According to r²SCAN molecular dynamics, a recoiling S atom in WS$_{2}$ (2H phase, CN = 3 (W), 150-atom supercell, T = 0 K, r2SCAN+rVV10 lattice parameters, v₀ ∥ [0.8 -1 0.2 -0.14], 60° from a bond axis, miss distance 1.4 Å to the S atom 2.8 Å ahead) (remark: not checked against measurements; from the kinematics of one head-on collision with a free atom) has a minimum incident H ion energy to transfer the threshold displacement energy (any surviving defect) of 116 eV, a minimum incident He ion energy to transfer the threshold displacement energy (any surviving defect) of 34.7 eV, a minimum incident B ion energy to transfer the threshold displacement energy (any surviving defect) of 18.2 eV, a minimum incident F ion energy to transfer the threshold displacement energy (any surviving defect) of 14.7 eV, a minimum incident Ar ion energy to transfer the threshold displacement energy (any surviving defect) of 13.9 eV and a minimum incident As ion energy to transfer the threshold displacement energy (any surviving defect) of 16.3 eV.
According to r²SCAN molecular dynamics, a recoiling N atom in BN (h-BN structure, bonded to 3 B, 192-atom cell, 0 K, r2SCAN+rVV10 lattice parameters, PKA direction [1 -0.27 -0.73 -0.74] in four-index notation, 64° off-bond, 0.7 Å impact parameter on the B atom 4.0 Å ahead) (remark: not checked against measurements; from the kinematics of one head-on collision with a free atom) has a minimum incident H ion energy to transfer the threshold displacement energy (any surviving defect) of 113 eV, a minimum incident He ion energy to transfer the threshold displacement energy (any surviving defect) of 41.1 eV, a minimum incident B ion energy to transfer the threshold displacement energy (any surviving defect) of 28.9 eV, a minimum incident F ion energy to transfer the threshold displacement energy (any surviving defect) of 29.1 eV, a minimum incident Ar ion energy to transfer the threshold displacement energy (any surviving defect) of 36.9 eV and a minimum incident As ion energy to transfer the threshold displacement energy (any surviving defect) of 53.5 eV.
At the r²SCAN molecular dynamics level, a recoiling F atom in AlF$_{3}$ (α-AlF$_{3}$ structure, PKA bonded to 2 Al, 176-atom cell, T = 0 K, PKA direction [-0.58 -0.37 0.94 1], 82° off the closest bond direction, path passing 0.9 Å from the F atom 2.8 Å downstream) (remark: not checked against measurements; from the kinematics of one head-on collision with a free atom) shows a minimum incident H ion energy to transfer the threshold displacement energy (any surviving defect) of 94.1 eV, a minimum incident He ion energy to transfer the threshold displacement energy (any surviving defect) of 31.3 eV, a minimum incident B ion energy to transfer the threshold displacement energy (any surviving defect) of 19.5 eV, a minimum incident F ion energy to transfer the threshold displacement energy (any surviving defect) of 18.0 eV, a minimum incident Ar ion energy to transfer the threshold displacement energy (any surviving defect) of 20.6 eV and a minimum incident As ion energy to transfer the threshold displacement energy (any surviving defect) of 27.9 eV.